Computed values

1. bixbyite-structure In₂O₃(111) surface hydroxylated with 3.4 bridge-bonded OH per nm², reaction OH* + CF3COOH → O2CCF3* + H2O (surface group's replacement), in-plane supercell area 1.78 nm²: RPBE//r2SCAN+rVV10 (remark: not checked against measurements; the product isn't quite the equation's) reaction energy with both reactants and products at infinite separation -0.28 eV, reaction energy from separated reactants to adsorbed products, before desorption -0.54 eV, energy required to desorb the gaseous product 0.27 eV
2. otherwise hydrogen-terminated Ge(001) 2x1 surface, reaction SiH3* + H* → SiH2* + H2(g) (elimination from an adsorbed fragment; the group's H leaves with the other site's H) at the two atoms of one dimer (Ge-SiH3 and Ge-H), in-plane supercell area 2.56 nm²: HSE06-D3(BJ)//r2SCAN+rVV10 (remark: not checked against measurements; the path's product lies well above the lowest) ΔEr to the adsorbed product state, prior to desorption 2.33 eV
3. amorphous HfO₂ film surface with an areal OH density of 6.7/nm², reaction O-H* + HfCp(NMe2)3 → O-Hf(C5H5)(NMe2)2* + HNMe2 (HfCp(NMe2)3 = (cyclopentadienyl)tris(dimethylamido)hafnium) at a full inhibitor layer of CF3COOH (bound by CF3COOH + OH* → C2O2F3* + H2O; 4.2 per nm²), in-plane cell area 1.19 nm²: HSE06-D3(BJ)//r2SCAN+rVV10 (remark: not checked against measurements; a surface atom is drawn up, over an unknown barrier; one patch of a glass that a learned potential made) reaction energy from the separated reactants to the adsorbed products -0.20 eV, reaction energy to the fully separated products, referenced to the separated reactants 0.15 eV
4. *BI₃ → *BI₂ + *I on Mo(110) predosed with boron to 23.2 atoms nm⁻², slab cell with a surface area of 1.12 nm²: r2SCAN+rVV10//rev-vdW-DF2 (remark: not checked against measurements; an adsorbed state may be short-lived) ΔE of reaction with adsorbates at infinite separation -0.70 eV
5. the reaction OSiO* → SiO* + O* on Si-terminated Mo3Si(110): rev-vdW-DF2 (remark: not checked against measurements) ΔE of reaction with adsorbates at infinite separation 0.51 eV
6. HCN* → CN* + H* on N/Ti-terminated TiN(100): r2SCAN+rVV10//rev-vdW-DF2 (remark: not checked against measurements) ΔE of reaction with adsorbates at infinite separation -0.14 eV
7. NH₂/NH-terminated amorphous Si₃N₄ (4.3 NH₂/nm², 4.3 NH/nm²), reaction N-H* + MoCl5 → N-MoCl4* + HCl, in-plane cell area 1.16 nm²: HSE06-D3(BJ)//r2SCAN+rVV10 (remark: not checked against measurements; its edge-sharing tetrahedra may be unusually reactive; one patch of a glass that a learned potential made; the slab has a lower form) reaction energy to the fully separated products, referenced to the separated reactants -0.89 eV, reaction energy from the separated reactants to the separated products, with the surface annealed -1.24 eV
8. Rh(CH₂CHCHCH₂)(ad) + O(ad) → Rh(ad) + CH₂CHCHCH₂O(ad) on Rh(211): optB88-vdW//rev-vdW-DF2 (remark: this method puts whole depositions too far uphill) ΔE of reaction with adsorbates at infinite separation 0.70 eV
9. Ru(0001) with 6.0 Cl/nm² on the terrace, etch step *RuO + *Cl → RuOCl(g) (the Ru is an adatom, and takes Cl from the terrace), 1.01 nm² slab cell: RPBE//r2SCAN+rVV10 (remark: not checked against measurements; a structure isn't fully relaxed; other bonds change too; the open-shell product is less sure) reaction energy to the separated products 2.86 eV, ΔE_des of the volatile product from its most stable adsorbed configuration located 3.50 eV
10. bond scission of adsorbed SiF₂CH₃ that gives CH₃* and SiF₂* on the Si-terminated (110) surface of Mo₅Si₃: RPBE//rev-vdW-DF2 (remark: not checked against measurements) ΔE of reaction with adsorbates at infinite separation 0.03 eV
11. reaction Ru(dmbd)(CO)2* → Ru(dmbd)(CO)* + CO* on Al-terminated RuAl(100), dmbd: 2,3-dimethylbutadiene: rev-vdW-DF2 (remark: this method puts whole depositions too far uphill) ΔE of reaction with adsorbates at infinite separation -0.13 eV
12. reaction SiF* + H* → HF* + Si* on Si-terminated hexagonal MoSi2(10-11): optB88-vdW//rev-vdW-DF2 (remark: not checked against measurements) ΔE of reaction with adsorbates at infinite separation 1.56 eV
13. reaction cyclo[CCHCHCHCH]* → CHCHCHCCH* on Hf/N-terminated HfN(100): optB88-vdW//rev-vdW-DF2 (remark: not checked against measurements; the program warned about an electronic state) ΔE of reaction with adsorbates at infinite separation 1.04 eV
14. amorphous SiO₂ film surface with an areal OH density of 4.1/nm², reaction Ru(acac)2(CO)2 → Ru(acac)2(CO)* + CO (Ru(acac)2(CO)2 = bis(acetylacetonato)dicarbonylruthenium) at a full inhibitor layer of acetic acid (bound by AcOH + OH* → C2H3O2* + H2O; 3.4 per nm²), in-plane cell area 1.45 nm²: ωB97M-V//r2SCAN+rVV10 (remark: not checked against measurements; one patch of a glass that a learned potential made; the slab has a lower form) reaction energy from the separated reactants to the adsorbed products 0.33 eV
15. carbon-doped oxide (SiCOH) with one CH3 for every three Si (amorphous Si₃₀C₁₀O₅₅H₃₀ model), reaction Si-O + HCl → Si-Cl + H-O of one molecule with one Si-O bond, for one 1.62 Å Si–O bond chosen for its low-energy transition state, attacked Si coordinated by 4 O, leaving O by 2 Si, Si–O–Si angle 122°: rev-vdW-DF2 on r2SCAN+rVV10 geometries (remark: the same calculation in r2SCAN+rVV10 missed its lab check on reaction energies; the glass is a bond-switching model) ΔEr with respect to the isolated gas molecule and the empty glass host (exothermic if < 0) 0.29 eV
16. Si0.5Ge0.5(100)-(2×1), with one H on each dimer atom, reaction aniline → NHPh* + H* (by N-H scission, opening one of the surface's Si-Ge bonds), 1.22 nm² cell: rev-vdW-DF2//r2SCAN+rVV10 (remark: not checked against measurements; one random arrangement of the alloy) reaction energy from the separated reactants to the adsorbed products -0.41 eV
17. CNH₂* → NH₂* + C* on Si-terminated TaSi₂(101̄2): rev-vdW-DF2 (remark: not checked against measurements; the surface itself rearranges) ΔE of reaction with adsorbates at infinite separation -0.48 eV
18. Re(0001) with 1.0 Cl/nm² on the terrace, etch step *ReCl2 + *Cl → ReCl3(g) (the Re is an adatom, and takes Cl from the terrace), 1.05 nm² slab cell: RPBE//r2SCAN+rVV10 (remark: not checked against measurements) reaction energy with the products still adsorbed 0.93 eV
19. CH₂NH₂* fragmentation step giving CH₂* + NH₂* on a RhAl(110) slab with an Al/Rh mixed termination: r2SCAN+rVV10//rev-vdW-DF2 (remark: not checked against measurements) ΔE of reaction with adsorbates at infinite separation 0.07 eV
20. clean copper (111) surface, reaction Hf(MeCp)2Me(OMe) → Hf(MeCp)2(OMe)* + Me* (Hf(MeCp)2Me(OMe) = methoxo(methyl)bis(methylcyclopentadienyl)hafnium) at a full inhibitor layer of acetic acid (bound by AcOH → C2H3O2* + ½ H2; 6.7 per nm²), in-plane cell area 1.48 nm²: rev-vdW-DF2//r2SCAN+rVV10 (remark: not checked against measurements; a product has no bond to the surface, and might desorb; the inhibitors move aside, over an unknown barrier) reaction energy from the separated reactants to the adsorbed products 1.09 eV
21. scission of chemisorbed Co(CO) into adsorbed Co and adsorbed CO on Al/Co-terminated CoAl(110): r2SCAN+rVV10//rev-vdW-DF2 (remark: this method puts whole depositions too far uphill; the energy of spin polarization is rev-vdW-DF2's; the program warned about an electronic state; the slab's lower magnetic state isn't used) ΔE of reaction with adsorbates at infinite separation -0.50 eV
22. Si(100)-2×1 with the dangling bond of every dimer atom saturated by one F, etch step (*Si)2(*SiF)SiF + HF(g) → (*Si)(*SiF)SiF2 + *SiH (HF breaking the Si-Si back bond; doped with P; P in place of a subsurface Si, two bonds from the site), A_cell = 1.18 nm²: r2SCAN+rVV10 (remark: not checked against measurements; a state is metallic, and so sensitive to the k-mesh; for very heavy doping, and the dopant's effect is uncertain by about 0.1 eV) relative energy of the product (separated reactants = 0) -0.66 eV
23. bare amorphous InGaZnO4, reaction Hf(NMe2)3* → Hf(NMe2)2* + NMe2* (further dissociation; following Hf(NMe2)4 → Hf(NMe2)3* + NMe2*; the grafted Hf is bonded to two O of the surface), in-plane supercell area 1.16 nm²: r2SCAN+rVV10 (remark: not checked against measurements; one patch of a glass that a learned potential made; the initial surface has a lower form) reaction energy for forming the product at the most favourable site found -1.15 eV
24. the reaction SiHCl3* → SiHCl2* + Cl* on W(110): optB88-vdW//rev-vdW-DF2 (remark: not checked against measurements) ΔE of reaction with adsorbates at infinite separation -2.68 eV